Calculated properties

Formula	Symmetry	System	Theory	Remark	Formation energy E_f [eV]
IrCuAl4	I422	neutral Ir vacancy, 24-atom cell, from the pure elements	PBEsol	-	2.71
WGeSi	I4mm	neutral V_W, 27-atom cell, from the pure elements	MACE-MPA-0 (machine-learned potential)	-	1.89
normal spinel MgGa2O4	-	neutral Mg_Ga, 28-atom cell, from the pure elements	r2SCAN	doubtful: it includes the strain energy of another functional's geometry	0.72
InGaO3	R3c	neutral In_Ga, 40-atom cell, from the pure elements	r2SCAN	-	0.93
InGaBAs3	P3m1	neutral Ga_i, 24-atom cell, from the pure elements	PBEsol	-	1.17
SnGeSi	Pm	neutral Sn_Si (next to 2 Ge, 1 Si and 1 Sn), 24-atom cell, from the pure elements	LDA	doubtful: it includes the strain energy of another functional's geometry	-0.19
Zn2SSe	R3m	neutral S_Se, 28-atom cell, from the pure elements	LAK	doubtful: it includes the strain energy of another functional's geometry	-0.63
W4SSe7	Pm	neutral V_Se (site 5 of 7), 24-atom cell, from the pure elements	r2SCAN+rVV10	-	3.40
TiWBSe	P-6m2	neutral V_W, 32-atom cell, from the pure elements	PBE+rVV10L	doubtful: it includes the strain energy of another functional's geometry	0.82
Hf2CN	R-3m	neutral V_C, 28-atom cell, from the pure elements	PBE	doubtful: it includes the strain energy of another functional's geometry	2.23
B3P2As	I-4m2	neutral V_B (next to 2 As and 2 P), 30-atom cell, from the pure elements	LDA	doubtful: it includes the strain energy of another functional's geometry	3.34
Bi2Te2Se	R-3m	neutral V_Te, 35-atom cell, from the pure elements	LDA	doubtful: it includes the strain energy of another functional's geometry	1.69
GaScO3	R32	neutral V_Sc, 40-atom cell, from the pure elements	PBEsol	-	12.88
VFeCoSi	F-43m	neutral Co_Fe, 32-atom cell, from the pure elements	PW91	doubtful: it includes the strain energy of another functional's geometry	-0.01
LaYAl6	P-6m2	neutral V_La, 48-atom cell, from the pure elements	PBE	doubtful: it includes the strain energy of another functional's geometry	3.39
Li2FeNiO4	I-4m2	neutral V_Li (site 1 of 2), 32-atom cell, from the pure elements	PBE	doubtful: it includes the strain energy of another functional's geometry	2.82
SnSi5C6	P3m1	neutral V_C (site 4 of 6), 48-atom cell, from the pure elements	r2SCAN+rVV10	doubtful: it includes the strain energy of another functional's geometry	4.28
Sr2CuAsO6	Fm-3m	neutral O_i, 40-atom cell, from the pure elements	PBE	doubtful: it includes the strain energy of another functional's geometry	3.29
β-Si3N4	P63/m	neutral H_i, 42-atom cell, Si-rich	PBE	-	3.88
GeSi3O8	C2	neutral V_Si (site 2 of 2), 24-atom cell, from the pure elements	PBEsol	doubtful	16.03
Bi2Sb2SeTe5	Cm	neutral Bi_Sb (next to 6 Te), 30-atom cell, from the pure elements	r2SCAN+D3(BJ)	-	-0.33
TiMnPd2Sb2	R3m	neutral Pd_Ti, 24-atom cell, from the pure elements	LDA	-	1.19
galena (PbS)	-	neutral V_Pb, 32-atom cell, S-rich	PBEsol	-	1.16
MnGeO3 ilmenite	-	neutral H_i, 40-atom cell, from the pure elements	PBE	doubtful: it includes the strain energy of another functional's geometry	2.09
In5AlP6	P3m1	neutral V_P (site 3 of 6), 36-atom cell, from the pure elements	PET-OMat-S (machine-learned potential)	-	3.29
Sc3Al2N5	C2/m	neutral V_N (site 1 of 3), 30-atom cell, from the pure elements	LDA	doubtful: it includes the strain energy of another functional's geometry	4.08
GaAl2N3	P-3m1	neutral N_i, 24-atom cell, from the pure elements	PBEsol	-	4.86
InAlO3	R32	neutral V_O (2-fold site), 40-atom cell, from the pure elements	MACE-MPA-0 (machine-learned potential)	-	5.49
YScSiO5	C2	neutral Y_i, 32-atom cell, from the pure elements	r2SCAN	-	4.40
Ti2CN	P4/mmm	neutral Ti vacancy (next to 4 C and 2 N), under +1% of biaxial strain in the (001) plane, 32-atom cell, from the pure elements	MACE-MPA-0 (machine-learned potential)	-	6.43
Ga4Al3Sb7	R3m	neutral Sb-on-Ga antisite (site 4 of 4), 42-atom cell, from the pure elements	PET-OMat-S (machine-learned potential)	-	1.57
C15 CaAl2	-	neutral V_Ca, 24-atom cell, Ca-rich	r2SCAN	-	2.24